Simulation summary

| Formula | System | Method | Remark | Result |
|---|---|---|---|---|
| an SnS-type monolayer of SnS | at +4% strain along the zigzag axis with the other axis held, relaxed from a polar start | DFT-PBEsol | not checked against measurements; the polar form is unstable; another form is lower than the polar one | lattice constant along the armchair axis 4.088 Å; lattice constant along the zigzag axis 4.207 Å; thickness between its outer atomic planes 2.75 Å; polar displacement of the metals along the armchair axis 0.197 Å; in-plane 2D polarization 162 pC/m; effective charge of a metal atom over its polar displacement 4.4 e |
| bare TiSi₂ (001) substrate (C54 phase) | surface Ti atom (bonded to 8 Si, and to 2 C of the adsorbate; level with the adsorbate-free surface's top heavy atom) beside intact adsorbed thiophene, θ = 0.64 nm⁻² | PBEsol ΔSCF on r2SCAN+rVV10 geometries | its lab check passed, but had no case like this; the thin slab distorts; the surface is metastable, as it has a lower form; its calibration, in a metal, may not carry over | core-level Ti 2p3/2 binding energy (from the Fermi level, calibrated to one measured line) 453.78 eV |